Simulation summary

Ga3AsP2O12 (space group C2, monoclinic), -0.8% (001) biaxial strain; DFT (PBEsol); mean electron mass: 0.59 m_e